| Crystal | Symmetry | Method | Hole mass (harmonic mean over directions) [m_e] |
|---|---|---|---|
| rubidium mercury fluoride Rb₂HgF₄ | I4/mmm | GGA-PBEsol | 0.832 |